| Compound | Case | Functional | Remark | Result |
|---|---|---|---|---|
| gaseous As(CF3)3 | name: tris(trifluoromethyl)arsine | PBE0-D3(BJ)//ωB97X-D3(BJ) | not checked against measurements | adiabatic electron affinity 0.86 eV; anion vertical electron detachment energy (VEDE) 2.90 eV |
| gaseous Te(NEtMe) | name: (ethylmethylamido)tellurium | ωB97M-V//ωB97X-D3(BJ) | not checked against measurements | adiabatic electron affinity 1.64 eV |